Simulation summary

We ran rev-vdW-DF2//r²SCAN+rVV10 on the ligand transfer F* + Sn(CH3)4 → CH3* + SnF(CH3)3, which hands CH3 to a top Si atom (originally bonded to 3 O and 1 F) on α-cristobalite SiO2(101) with 4.9 F per nm² (1.63 nm² cell) (remark: r2SCAN+rVV10 missed its lab check on barriers) and found that its activation energy from the adsorbed state is 1.72 eV, its energy of the transition state relative to the isolated reactants is 1.38 eV, its backward barrier from the adsorbed product state is 1.65 eV and its effective barrier including desorption, defined as the largest rise from any state to a later state is 1.72 eV.